When IrFe₃(100) in #59 (4.0-Å-thick slab) is calculated with HISS (remark: doubtful: it includes the strain energy of another functional's geometry), the E_surf is 0.91 J/m2.

We ran PET-OMAD-S (machine-learned potential) on the (100) surface of NbMoO4 in I-4m2 (6.0 Å film) and found that its E_surf is 1.26 J/m2.